| Formula | Case | Theory | Remark | Longest C-O bond length within the adsorbate [Å] |
|---|---|---|---|---|
| Rh(CH₂CHCH₂)(CO)₂ adsorbate on RhSi(011) in the MnP structure type (axis setting b < a < c), Si-terminated and precovered with 7.6 Cl atoms per nm² | A = 1.58 nm² | rev-vdW-DF2 | the layer rearranges into a higher form than its reference, and a lower one may exist | 1.18 |